DFT results

Crystal & Symmetry & System & Theory & Remark & Workfunction [eV] \\
\hline
Ti$_{3}$In$_{2}$Se$_{6}$ & C2/m & (010) face, 10.6 Å thin film & HSE & - & 4.29 \\
ScHfIr2 & P4/mmm & (110) surface, 8.8 Å film & GGA-PBEsol & - & 4.29 \\
Pd5Cu4 & I4/mmm & (101) surface, 6.7 Å film & HSE & - & 4.80 \\
Ag$_{3}$Sn & I4/mmm & (100) face, 6.3 Å thin film & GGA-PBEsol & - & 4.39 \\
L12 Pt$_{3}$Ag & - & (311) face, 7.1 Å thin film & r2SCAN+SOC & - & 5.20 \\
Ti$_{2}$Mo$_{3}$Si$_{3}$ & Ibam & (010) face, 9.7 Å thin film & GGA-PBEsol & - & 4.61 \\
Y$_{2}$ZnSn & P2$_{1}$/m & (010) face, 6.3 Å thin film & BEEF-vdW & - & 3.65 \\
Ti$_{5}$Te & Cmmm & (100) face, 8.1 Å thin film & r2SCAN+SOC & - & 3.87 \\
Mg$_{3}$RhAg$_{2}$ & P$\bar{3}$m1 & (10$\bar{1}$0) face, 3.9 Å thin film & r²SCAN & doubtful & 3.32 \\
Nb$_{2}$W & I4/mmm & (001) face, 19.4 Å thin film & HSE & - & 3.89 \\
LaAu & Pnma & (001) face, 5.9 Å thin film & HSE & - & 2.58 \\
LaY$_{4}$P$_{5}$ & Immm & (100) face, 8.0 Å thin film & optB88-vdW & doubtful & 3.48 \\
HfTi$_{2}$Ge$_{2}$ & P4/mbm & (100) face, 10.4 Å thin film & optPBE-vdW & - & 4.12 \\
Sc3NiAl3Si2 & - & (10-10) film, about 11 Å thick (on the ordered crystal's own axes), with Ti for the outermost Sc & HSE & - & 3.83 \\
Ru$_{2}$Co & P$\bar{3}$m1 & (0001) face, 6.3 Å thin film & r²SCAN & doubtful & 5.25 \\
Ti$_{4}$WRu$_{3}$ & P4/mmm & (110) face, 4.3 Å thin film & r2SCAN+rVV10 & - & 4.23 \\